DFT results

* alpha-Al2O3, aluminum-site vanadium, lowest-energy configuration for each charge state: DD-r2SCAN (remark: the supercell may bias an open shell's anisotropy; not checked against measurements) slope of the formation energy with tensile biaxial strain in the (001) plane (charge 0) -131 meV/%, slope of the formation energy with tensile strain under uniaxial stress along [100] (charge 0) -46 meV/%